Calculated properties

ordered Sn0.25Si0.75O2 in C2, #5; r2SCAN meta-GGA; a-axis lattice constant 7.153 Å; b 7.103 Å; lattice constant c 7.158 Å; mass per unit volume 3.022 g/cc; mean NN distance 1.643 Å; mean Sn–neighbor distance (4 nearest neighbors) 1.937 Å
LaIn3 in Pm-3m; vdW-DF-C09 (remark: doubtful); avg. Fermi velocity vF 4.922 10⁵ m/s